Simulation summary

compound; case; theory; remark; result
amorphous HfO2 with 6.7 OH per nm²; "reaction [C6H6N]* + Hf(OiPr)4 → OiPr* + [C6H6N]Hf(OiPr)3 (Hf(OiPr)4 = tetraisopropoxohafnium) at a full inhibitor layer of aniline (bound by aniline + OH* → C6H6N* + H2O; 4.2 per nm²), less one molecule per cell,, 1.19 nm² cell, gas at 10 Pa"; transition-state theory on rev-vdW-DF2//r2SCAN+rVV10; "not checked against measurements; from a constrained structure, not a true saddle; in the adsorbed product the ligand only bridges to the surface; one patch of a glass that a learned potential made; with estimated vibrations"; log10 of the reverse rate constant in s⁻¹ (250 °C) 10.3
GaN(0001), with OH on three in four of the top Ga atoms and H2O on the rest; reaction O-H* + MoO2Cl2 → O-MoO2Cl* + HCl, 1.05 nm² cell, gas at 10 Pa; transition-state theory on rev-vdW-DF2//r2SCAN+rVV10; "this method missed its lab check on sticking probabilities; a lower path may exist; other bonds change too; the polar slab has an unscreened field; the slab has a lower form"; "log10 of the reverse rate constant in s⁻¹ (250 °C) 10.6; log10 of the reaction probability per collision (250 °C) -5.2"
clean (110) facet of W; "reaction C3H4F3S* → C3H4F3* + S* at a full inhibitor layer of CF3C2H4SH (bound by CF3C2H4SH → C3H4SF3* + ½ H2; 6.1 per nm²), 1.48 nm² cell"; transition-state theory on rev-vdW-DF2//r2SCAN+rVV10; "r2SCAN+rVV10 missed its lab check on layers' densities and losses; the products may lie far above their lowest places; the top and products are at different molecules of the layer; with estimated vibrations"; log10 of the reverse rate constant in s⁻¹ (250 °C) 4.1
distorted bare cubic TaN(100) surface; "reaction Mo(cht)(CO)3 → C10H7MoO3* + H* (by C-H scission, on the surface's metal atoms; Mo(cht)(CO)3 = tricarbonyl(cycloheptatriene)molybdenum), 1.54 nm² cell, gas at 10 Pa"; transition-state theory on rev-vdW-DF2//r2SCAN+rVV10; "this method missed its lab check on sticking probabilities; a structure isn't fully relaxed; its electronic state is in doubt; the ideal slab's distortion is peculiar to this cell"; "log10 of the reverse rate constant in s⁻¹ (250 °C) 4.2; log10 of the reaction probability per collision (250 °C) 0.0"
clean (100) facet of Cu; "reaction Hf(NMe2)4 → C8H23HfN4* + H* (by C-H scission; Hf(NMe2)4 = tetrakis(dimethylamido)hafnium) at a full inhibitor layer of aniline (bound by aniline → C6H6N* + ½ H2; 3.9 per nm²), less one molecule per cell,, 1.01 nm² cell, gas at 10 Pa"; transition-state theory on rev-vdW-DF2//r2SCAN+rVV10; "not checked against measurements; a product has no bond to the surface, and might desorb; from a constrained structure, not a true saddle; the inhibitors move aside, over an unknown barrier; with estimated vibrations"; log10 of the reverse rate constant in s⁻¹ (250 °C) 10.0
clean (100)-oriented TiN surface; reaction Rh(acac)3 → Rh(acac)2* + acac* (Rh(acac)3 = tris(acetylacetonato)rhodium), 1.78 nm² cell, gas at 10 Pa; transition-state theory on optB88-vdW//r2SCAN+rVV10; "r2SCAN+rVV10 missed its lab check on sticking probabilities; a higher saddle may lie on the way"; log10 of the reverse rate constant in s⁻¹ (250 °C) 9.9
clean (110) facet of Mo; "reaction MoF6 → MoF4* + F* + F* at a full inhibitor layer of aniline (bound by aniline → C6H6N* + ½ H2; 2.6 per nm²), 1.54 nm² cell, gas at 10 Pa"; transition-state theory on r2SCAN+rVV10; "not checked against measurements; each molecule is taken to wait as the bound ion; the inhibitors move aside, over an unknown barrier; with estimated vibrations"; log10 of the reverse rate constant in s⁻¹ (400 °C) 2.8
clean (111) facet of Ir; "reaction Ru(tmm)(CO)3 → C7H5O3Ru* + H* (by C-H scission; Ru(tmm)(CO)3 = tricarbonyl(trimethylenemethane)ruthenium) at a full inhibitor layer of (dimethylamino)trimethylsilane (bound by SiMe3(NMe2) → SiC5H14N* + ½ H2; 1.9 per nm²), less one molecule per cell,, 1.59 nm² cell, gas at 10 Pa"; transition-state theory on r2SCAN+rVV10; "not checked against measurements; other bonds change too; with estimated vibrations"; "log10 of the reverse rate constant in s⁻¹ (250 °C) 10.1; log10 of the reaction probability per collision (250 °C) 0.0"
m-ZrO2(-111) hydroxylated with 4.5 bridging OH nm⁻²; reaction Mo(cht)(CO)3 → Mo(cht)(CO)2* + CO (Mo(cht)(CO)3 = tricarbonyl(cycloheptatriene)molybdenum), 1.33 nm² cell, gas at 10 Pa; transition-state theory on optB88-vdW//r2SCAN+rVV10; "r2SCAN+rVV10 missed its lab check on sticking probabilities; a lower, reacted state exists; the saddle may be that of another motion; with estimated vibrations"; "log10 of the reverse rate constant in s⁻¹ (250 °C) 2.3; log10 of the reaction probability per collision (250 °C) -14.1"
amorphous Al2O3 with 7.2×10¹⁴ OH/cm²; "reaction WF6 → WF5* + F* at a full inhibitor layer of bis(dimethylamino)dimethylsilane (bound by SiMe2(NMe2)2 + H* → SiC4H12N* + C2H7N; 1.8 per nm²), 1.11 nm² cell, gas at 10 Pa"; transition-state theory on HSE06-D3(BJ)//r2SCAN+rVV10; "not checked against measurements; a product has no bond to the surface, and might desorb; a surface atom is drawn up, over an unknown barrier; from a constrained structure, not a true saddle; one patch of a glass that a learned potential made; other bonds change too; the slab has a lower form; the top may be a constrained point on the way into the layer; with estimated vibrations"; log10 of the reverse rate constant in s⁻¹ (400 °C) -3.8
clean (0001) facet of Ru; "reaction C2H5S2* → C2H4 + HS* + S* at a full inhibitor layer of 1,2-ethanedithiol (bound by ethanedithiol → C2H5S2* + ½ H2; 3.2 per nm²), 1.57 nm² cell"; transition-state theory on r2SCAN+rVV10; "this method missed its lab check on layers' densities and losses; other bonds change too; the products may lie far above their lowest places; with estimated vibrations"; log10 of the reverse rate constant in s⁻¹ (250 °C) -2.6
bare Si-Co-Si-terminated CoSi2(111) surface; reaction MoF6 → MoF5* + F*, 1.10 nm² cell, gas at 10 Pa; transition-state theory on optB88-vdW//r2SCAN+rVV10; "r2SCAN+rVV10 missed its lab check on sticking probabilities; a higher saddle may lie on the way; a lower path may exist; a structure isn't fully relaxed; other bonds change too; the saddle covers only part of the step; the saddle may be that of another motion"; log10 of the reverse rate constant in s⁻¹ (250 °C) 5.1
clean (111) facet of Rh; reaction Ru(EtCp)2 → Ru(EtCp)* + EtCp* (Ru(EtCp)2 = bis(ethylcyclopentadienyl)ruthenium), 0.99 nm² cell, gas at 10 Pa; transition-state theory on rev-vdW-DF2//r2SCAN+rVV10; "this method missed its lab check on sticking probabilities; a higher saddle may lie on the way; crowded by its periodic images; its electronic state is in doubt; r2SCAN+rVV10's magnetism here may be an artefact"; "log10 of the reverse rate constant in s⁻¹ (250 °C) 4.6; log10 of the reaction probability per collision (250 °C) 0.0"
clean (0001) facet of Co; "reaction C2H5O* + H2O → EtOH + OH* at a full inhibitor layer of ethanol (bound by EtOH → C2H5O* + ½ H2; 5.4 per nm²), 1.47 nm² cell, gas at 10 Pa"; transition-state theory on optB88-vdW//r2SCAN+rVV10; "r2SCAN+rVV10 missed its lab check on layers' densities and losses; the top comes before the co-reactant splits"; "log10 of the reverse rate constant in s⁻¹ (250 °C) 11.5; log10 of the reaction probability per collision (250 °C) -6.5"
hydroxylated α-cristobalite SiO2(101) (4.9 single silanols/nm²); "reaction O-H* + HfCl4 → O-HfCl3* + HCl at a full inhibitor layer of (dimethylamino)trimethylsilane (bound by SiMe3(NMe2) + H* → SiC3H9* + C2H7N; 2.5 per nm²), 1.63 nm² cell, gas at 10 Pa"; transition-state theory on r2SCAN+rVV10; "not checked against measurements; from a constrained structure, not a true saddle; the true top may be higher; with estimated vibrations"; log10 of the reverse rate constant in s⁻¹ (250 °C) 12.4
wurtzite-structure (B4) CoO(0001) with 5.7 bridging OH per nm², standing in for the native oxide of cobalt; "reaction [C2H3O2]* + MoCl5 → Cl* + [C2H3O2]MoCl4* at a full inhibitor layer of acetic acid (bound by AcOH + OH* → C2H3O2* + H2O; 5.7 per nm²), 1.40 nm² cell, gas at 10 Pa"; transition-state theory on rev-vdW-DF2//r2SCAN+rVV10; "not checked against measurements; from a constrained structure, not a true saddle; its electronic state is in doubt; other bonds change too; the top may be a constrained point on the way into the layer; this method nearly closes the oxide's gap; with estimated vibrations"; log10 of the reverse rate constant in s⁻¹ (400 °C) 5.8
hydroxylated (0001) face of hexagonal wurtzite ZnO with OH in bridging positions at 5.6 groups per nm²; reaction MoCl5 → MoCl3* + Cl* + Cl* (in which further bonds part too), 1.08 nm² cell, gas at 10 Pa; transition-state theory on optB88-vdW//r2SCAN+rVV10; "r2SCAN+rVV10 missed its lab check on sticking probabilities; a lower path may exist; other bonds change too; the polar slab has an unscreened field"; "log10 of the reverse rate constant in s⁻¹ (250 °C) -0.9; log10 of the reaction probability per collision (250 °C) 0.0"
bare C54-TiSi2(001); "reaction Hf(NMe2)4 → C8H23HfN4* + H* (by C-H scission; Hf(NMe2)4 = tetrakis(dimethylamido)hafnium) at a full inhibitor layer of 3-hexyne (bound by hexyne → C6H9* + H*; 2.6 per nm²), less one molecule per cell,, 1.57 nm² cell, gas at 10 Pa"; transition-state theory on optB88-vdW//r2SCAN+rVV10; "not checked against measurements; from a constrained structure, not a true saddle; the slab has a lower form; with estimated vibrations"; "log10 of the reverse rate constant in s⁻¹ (250 °C) 3.2; log10 of the reaction probability per collision (250 °C) -3.8"
amorphous WO3 with 4.1 OH per nm² (a model of tungsten's native oxide); "reaction O-H* + MoCl5 → O-MoCl4* + HCl at a full inhibitor layer of acetic acid (bound by AcOH + OH* → C2H3O2* + H2O; 3.4 per nm²), 1.46 nm² cell, gas at 10 Pa"; transition-state theory on HSE06-D3(BJ)//r2SCAN+rVV10; "not checked against measurements; a product has no bond to the surface, and might desorb; a surface atom is drawn up, over an unknown barrier; an unconfirmed saddle; its electronic state is in doubt; may be too low, as electrons probably enter the slab's coarsely sampled conduction band; one patch of a glass that a learned potential made; with estimated vibrations"; log10 of the reverse rate constant in s⁻¹ (400 °C) 1.8
β-Si3N4(0001) with 6.0 OH and 6.0 NH per nm², carrying the product of O-H* + Mo(NMe2)4 → O-Mo(NMe2)3* + HNMe2; reaction Mo(NMe2)3* + H2 → MoH(NMe2)2* + HNMe2, 1.50 nm² cell, gas at 10 Pa; transition-state theory on HSE06-D3(BJ)//r2SCAN+rVV10; "not checked against measurements; the precursor's own reaction is doubtful; the slab has a lower form"; "log10 of the reverse rate constant in s⁻¹ (250 °C) 6.3; log10 of the reaction probability per collision (250 °C) -14.2"
amorphous-like RuO2 layer on Ru(0001) with 3.8 surface OH per nm² (modelling Ru's native oxide); "reaction MoCl5 → MoCl4* + Cl* at a full inhibitor layer of acetylacetone (enol) (bound by Hacac + OH* → C5H7O2* + H2O; 2.5 per nm²), less one molecule per cell,, 1.57 nm² cell, gas at 10 Pa"; transition-state theory on rev-vdW-DF2//r2SCAN+rVV10; "not checked against measurements; a structure isn't fully relaxed; its electronic state is in doubt; one patch of a glass that a learned potential made; with estimated vibrations"; log10 of the reverse rate constant in s⁻¹ (400 °C) 5.9
bare Pt(111); "reaction MoCl5 → MoCl4* + Cl* at a full inhibitor layer of pyridine (bound by pyridine → C5H4N* + ½ H2; 4.2 per nm²), 1.67 nm² cell, gas at 10 Pa"; transition-state theory on optB88-vdW//r2SCAN+rVV10; "not checked against measurements; a product has no bond to the surface, and might desorb; each molecule is taken to wait as the bound ion; with estimated vibrations"; log10 of the reverse rate constant in s⁻¹ (400 °C) 9.9
Si(100) (2×1) reconstructed surface with every dimer atom capped by one Cl; reaction Cl* + Hf(NEtMe)4 → NEtMe* + HfCl(NEtMe)3 (Hf(NEtMe)4 = tetrakis(ethylmethylamido)hafnium), 1.18 nm² cell, gas at 10 Pa; transition-state theory on rev-vdW-DF2//r2SCAN+rVV10; "this method missed its lab check on sticking probabilities; a lower path may exist"; "log10 of the reverse rate constant in s⁻¹ (250 °C) 11.7; log10 of the reaction probability per collision (250 °C) -16.2"